Computed values

According to LDA, a neutral vacancy on the Au sublattice in monoclinic SrAuSbSe3 (P21/m) (24-atom cell, from the pure elements) (remark: doubtful: it includes the strain energy of another functional's geometry) has an energy of formation of 0.69 eV.
At the PET-MAD-S 1.6 (machine-learned potential) level, a neutral vacancy on the Pt sublattice (5-fold site) in tetragonal Ca2TaPt3Ge4 (P-4m2) (30-atom cell, from the pure elements) shows an energy of formation of 1.77 eV.
According to r2SCAN, a neutral In-on-Au antisite in SrAu2In (P63/mmc) (32-atom cell, from the pure elements) has an energy of formation of 0.39 eV.
At the LDA level, a neutral Al-on-Hf antisite in YHfNi2Al4 (Amm2) (32-atom cell, from the pure elements) (remark: doubtful: it includes the strain energy of another functional's geometry) shows an energy of formation of 1.11 eV.